| Crystal | Case | Theory | Remark | Result |
|---|---|---|---|---|
| the gas-phase oxidative addition Mo(CH2CHCHCH2)2 + CH3CH2I → Mo(CH2CHCHCH2)2(C2H5)I | - | ωB97X-D3(BJ) | the path may end in a higher isomer of the product | entropy of reaction at 298 K and 1 bar -222.0 J/(mol K); zero-point vibrational energy contribution to the heat of reaction 17.6 kJ/mol |
| gas-phase ligand exchange Rh(acac)(cod) + SiH3N(CH3)2 → Rh(N(CH3)2)(cod) + SiH3OC(CH3)(CHC(CH3)(O)) | acac: acetylacetonate, cod: 1,5-cyclooctadiene | ωB97X-D3(BJ) | - | entropy of reaction at 298 K and 1 bar 14.6 J/(mol K); zero-point vibrational energy contribution to the heat of reaction -3.8 kJ/mol |
| the gas-phase protolysis Cu(iPr-amd) + H2O2 → Cu(OOH) + HiPr-amd | HiPr-amd: N,N'-diisopropylacetamidine, iPr-amd: N,N'-diisopropylacetamidinate | ωB97X-D3(BJ) | - | entropy of reaction at 298 K and 1 bar 28.0 J/(mol K); zero-point vibrational energy contribution to the heat of reaction 2.9 kJ/mol |
| gas-phase ligand exchange Ru(Me-amd)2(CO)2 + SiH(CH3)3 → RuH(Me-amd)(CO)2 + Si(CH3)3(N(C(CH3)(NCH3))(CH3)) | Me-amd: N,N'-dimethylacetamidinate | ωB97X-D3(BJ) (ωB97X-V for some structures) | - | entropy of reaction at 298 K and 1 bar 19.1 J/(mol K); zero-point vibrational energy contribution to the heat of reaction 1.2 kJ/mol |
| gas-phase reaction of Ru(CH2CHCH2)2 with CH3CH2I giving the oxidative-addition product Ru(CH2CHCH2)2(C2H5)I | - | ωB97X-D3(BJ) | the path may end in a higher isomer of the product | entropy of reaction at 298 K and 1 bar -201.0 J/(mol K); zero-point vibrational energy contribution to the heat of reaction 14.6 kJ/mol |
| gas-phase reaction AlMeCl2 + HF → AlMeFCl + HCl | - | PBE0-D3(BJ) | - | reaction entropy at 298 K and 1 bar 2 J/(mol K) |
| the gas-phase protolysis Cu(acac)2 + CH3CH(CH3)OH → Cu(CH3CH(CH3)O)(acac) + Hacac | Hacac: acetylacetone (enol), acac: acetylacetonate | ωB97X-D3(BJ) | - | entropy of reaction at 298 K and 1 bar 22.9 J/(mol K); zero-point vibrational energy contribution to the heat of reaction -0.6 kJ/mol |
| gas-phase protolysis Hf(N(CH3)2)3Cp + CH3OH → Hf(N(CH3)2)3(CH3O) + CpH | - | ωB97X-D3(BJ) | - | entropy of reaction at 298 K and 1 bar 36.1 J/(mol K); zero-point vibrational energy contribution to the heat of reaction -6.4 kJ/mol |
| the gas-phase oxidative addition NbCp(CO)3 + SiH2Cl2 → Nb(SiH2Cl)CpCl(CO)3 | - | ωB97X-D3(BJ) | - | entropy of reaction at 298 K and 1 bar -182.0 J/(mol K); zero-point vibrational energy contribution to the heat of reaction 4.6 kJ/mol |
| gas-phase abstraction Pt(CH3)2(cod) + F → Pt(cyclo[CH2CH2CHCHCH2CHCHCH])(CH3)2 + HF | cod: 1,5-cyclooctadiene | ωB97X-D3(BJ) | - | entropy of reaction at 298 K and 1 bar 31.0 J/(mol K); zero-point vibrational energy contribution to the heat of reaction -12.8 kJ/mol |
| the gas-phase protolysis Ni(CH2CHCH2)Cp + PH3 → Ni(CH2CHCH2)(PH2) + CpH | - | ωB97X-D3(BJ) | - | entropy of reaction at 298 K and 1 bar 40.4 J/(mol K); zero-point vibrational energy contribution to the heat of reaction 4.1 kJ/mol |
| gas-phase oxidative addition TaHCp2 + NH3 → TaH2(NH2)Cp2 | - | ωB97X-D3(BJ) | - | entropy of reaction at 298 K and 1 bar -169.1 J/(mol K); zero-point vibrational energy contribution to the heat of reaction 9.8 kJ/mol |